DFT results

Within PBEsol, HfPdCuSi2 in I-4m2 is found to have a mean density of states in a window of roughly ±0.2 eV centred on EF of 0.266 states/eV per atom, a polycrystalline shear modulus in the Voigt-Reuss-Hill approximation of 69.65 GPa, a Young's modulus (Voigt–Reuss–Hill average) of 184.3 GPa, an elastic tensor component C11 of 223.1 GPa, an elastic tensor component C12 of 141.0 GPa and an elastic tensor component C13 of 141.2 GPa.
Within r²SCAN+D3(BJ), an As(Si) center in SiCl₂ in Pnma (1 of 8 replaced) is found to have a calculated highest occupied to lowest unoccupied eigenvalue gap of 0.000 eV.
Within r2SCAN, a Srᵢ⁰ center in SrPtAl₆ in P4/mmm (32-atom host supercell) is found to have a mean density of states in a window of roughly ±0.4 eV centred on EF of 0.261 states/eV per atom.
A (112̄0)-oriented surface of Y₄PtZn₂Al in R3̄m (film thickness 5.0 Å) was studied in HSE06 (remark: doubtful: it includes the strain energy of another functional's geometry), where its E_surf equals 1.1 J m⁻².
Within PBEsol, MgAu₇Al₂ in I4/mmm is found to have a min. optical phonon freq. at Γ (imag. as negative) of 48.20 cm-1.
An Al(Zn) center (site 1 of 3) in MgZn₃S₄ in Cm (1 of 12 replaced) was studied in vdW-DF-C09 (remark: doubtful: it includes the strain energy of another functional's geometry), where its ΔE_sub equals 1.2 eV.
An Ir(Rh) center in Sr₃Au₂Rh₂Ge₄ in C2/m (1 of 6 replaced) was studied in r2SCAN, where its lattice parameter a equals 6.122 angstrom, its b-axis length equals 25.67 angstrom, its cell parameter along the c axis equals 4.309 angstrom, its average distance from the dopant site to its 4 nearest neighbors equals 2.486 angstrom and its per-atom volume change ΔV/V0 equals -0.062 %.
A (100)-oriented surface of Sr₂Ni₃ in Immm (film thickness 4.2 Å) was studied in LDA, where its work function equals 3.0 eV.
Within r2SCAN, a (0001)-oriented surface of CoNi₂ in P3̄m1 (film thickness 6.0 Å) is found to have a work function of 4.7 eV.
A Vac(Nb)⁰ center in Nb₂In in I4/mmm (27-atom host supercell) was studied in r2SCAN (remark: doubtful: the result may have an error that comes from the set-up or the analysis), where its average outward movement of the atoms coordinating the defect site equals -0.017 angstrom.
A (101̄0)-oriented surface of MgY₄Zn₂Al in R3̄m (film thickness 7.3 Å) was studied in HSE06 (remark: doubtful: it includes the strain energy of another functional's geometry), where its E_surf equals 1.2 J m⁻².
AlBN2 in P-4m2 was studied in PBEsol, where its calculated lowest direct bandgap equals 2.970 eV.
Within r2SCAN, Ni substituting for Ga (site 2 of 2) in beta-Ga2Se3 in Cc (8.33% Ni) is found to have a lattice parameter a of 6.712 angstrom, a b-axis length of 11.74 angstrom, a cell parameter along the c axis of 6.674 angstrom, an average distance from the dopant site to its 4 nearest neighbors of 2.355 angstrom and a per-atom volume change ΔV/V0 of -1.087 %.
Within PBEsol, a (100)-oriented surface of Rb₂CaCl₂I₂ in I4/mmm (film thickness 10.6 Å) is found to have a VBM depth below vacuum of 5.6 eV.
A (101)-oriented surface of MgAu₅Cu₄ in P4/mmm (film thickness 12.4 Å) was studied in MS-PBEl (remark: doubtful: it includes the strain energy of another functional's geometry), where its E_surf equals 1.3 J m⁻².
Within BLYP+D3(BJ), Bi substituting for S in Na2HSI in P-1 (1 in 6) (remark: doubtful) is found to have a total spin magnetic moment of the cell of 0.109 Bohr magnetons and a maximum site-projected spin moment of 0.076 Bohr magnetons.